First-principles data

compound & symmetry & system & functional & remark & result \\
\hline
quartz (SiO$_2$) & #154 & interstitial B atom (B$_{i}$), lowest-energy configuration for each charge state & DD-r2SCAN & a doubtful state; not checked against measurements & trap level E$_t$ − E$_v$ (+1/+3) 4.37 eV; dε(+3/+1)/dP, referenced to the VBM 95 meV/GPa; pressure coefficient of E$_C$ − ε(+3/+1) 34 meV/GPa \\
sinoite (Si$_2$ON$_2$) & - & substitutional Ta on the Si site (TaSi) & G0W0@r2SCAN + r2SCAN relaxation energies & spin-orbit coupling matters here, and is left out; less sure for a partly filled d or f shell; the host's gap may be too narrow; not converged with the cell's size; not checked against measurements & trap level E$_t$ − E$_v$ (0/+1) 4.28 eV \\